{"compound": "Mg2Zn3SSe4", "space_group": "Imm2", "system": "(010) surface, 8.1 Å film", "method": "DFT-HSE06", "calculated band gap [eV]": 3.14}
{"compound": "Pd3AuSb8", "space_group": "R-3", "system": "(0001) surface, 3.8 Å film", "method": "DFT-HSE06", "calculated band gap [eV]": 0.00}
{"compound": "MoTi2", "space_group": "I4/mmm, No. 139", "method": "TM", "calculated band gap [eV]": 0.00}
{"compound": "Ga2IrRuSr(100)", "space_group": "I-4m2, No. 119", "system": "film thickness 12.7 Å", "method": "r²SCAN+SOC", "calculated band gap [eV]": 0.00}
{"compound": "TiIr5", "space_group": "Cmmm", "method": "rev-vdW-DF2", "calculated band gap [eV]": 0.00}
{"compound": "double perovskite CoLa2O6Pt(010)", "system": "film thickness 8.7 Å", "method": "optB88-vdW", "calculated band gap [eV]": 0.00}
{"compound": "Al4Cu2NbW2", "space_group": "C2/m, No. 12", "method": "DFT (LDA)", "calculated band gap [eV]": 0.00}
{"compound": "MgPb2SSe2(010)", "space_group": "Imm2, No. 44", "system": "film thickness 11.8 Å", "method": "DFT-r2SCAN", "calculated band gap [eV]": 1.22}
{"compound": "Ni2PSiY(100)", "space_group": "I4mm, No. 107", "system": "film thickness 7.7 Å", "method": "DFT-HSE06", "calculated band gap [eV]": 0.00}
{"compound": "AlCoTa4", "space_group": "P4/mcc, No. 124", "method": "HISS", "calculated band gap [eV]": 0.00}
{"compound": "FeGa5Ru4(101)", "space_group": "P4/mmm, No. 123", "system": "film thickness 11.7 Å", "method": "N12", "calculated band gap [eV]": 0.00}
{"compound": "RhZn", "system": "(110) film, about 10 Å thick, with Au for the outermost Rh", "method": "DFT-PBEsol", "calculated band gap [eV]": 0.00}
{"compound": "Sr2Ca2SiGe", "space_group": "Imma", "method": "r²SCAN+D3(BJ)", "calculated band gap [eV]": 0.66}
{"compound": "K2NiF4-type O4RuSr2(001)", "system": "film thickness 6.3 Å", "method": "DFT-PBEsol", "calculated band gap [eV]": 0.00}
{"compound": "PtU", "space_group": "Cmcm, No. 63", "method": "PBEsol+SOC", "remark": "doubtful", "calculated band gap [eV]": 0.00, "measured": "PtU (phase not stated): band gap 0 eV (a metal, no gap)"}
{"compound": "TaW6(001)", "space_group": "I4/mmm, No. 139", "system": "film thickness 11.1 Å", "method": "DFT-HSE06", "calculated band gap [eV]": 0.00}
{"compound": "Mo2SSe2Te", "space_group": "Cm, No. 8", "system": "nanosheet, 3-layer stack", "method": "r²SCAN+rVV10", "calculated band gap [eV]": 0.93}
{"compound": "MgSc2Zn(110)", "space_group": "P4mm, No. 99", "system": "film thickness 6.6 Å", "method": "r²SCAN-L", "calculated band gap [eV]": 0.00}
{"compound": "ScAgGa", "space_group": "Immm", "system": "(100) surface, 6.7 Å film", "method": "HISS", "calculated band gap [eV]": 0.00}
{"compound": "CuTa(101)", "space_group": "P4/nmm, No. 129", "system": "film thickness 10.4 Å", "method": "DFT-HSE06", "calculated band gap [eV]": 0.00}
{"compound": "C4FeSc3(010)", "space_group": "Immm, No. 71", "system": "film thickness 4.3 Å", "method": "PBEsol+DMFT", "calculated band gap [eV]": 0.00, "measured": "bulk C4FeSc3 (Immm): band gap 0 eV (a metal, no gap)"}
{"compound": "Al2CuSe4(101)", "space_group": "I-42m, No. 121", "system": "film thickness 19.1 Å", "method": "r²SCAN+SOC", "calculated band gap [eV]": 0.00}
{"compound": "AgAuCaIn(110)", "space_group": "F-43m, No. 216", "system": "film thickness 9.8 Å", "method": "r²SCAN+rVV10", "calculated band gap [eV]": 0.00}
{"compound": "AsO2", "space_group": "Pnma, No. 62", "system": "nanosheet, layer count 1", "method": "DFT (LDA)", "calculated band gap [eV]": 3.47}